Crystal & System & Method & Remark & Nuclear quadrupole coupling constant C_Q of ¹⁷O [MHz] \\
\hline
low-density amorphous InGaZnO$_4$ (5.24 g/cm³) & O atom (bonded to 2 Ga and 1 Zn; 2.74 Å from the defect) at an O vacancy (charge 0; the missing O was bonded to 1 Ga and 2 Zn; nearest metals Ga at 1.6 Å, Zn at 1.7 Å, Zn at 2.1 Å, Zn at 2.9 Å and Ga at 3.0 Å) & LAK on r2SCAN geometries & such values missed their lab check; a learned potential made the glass; includes a lasting rearrangement of the glass & 5.03 \\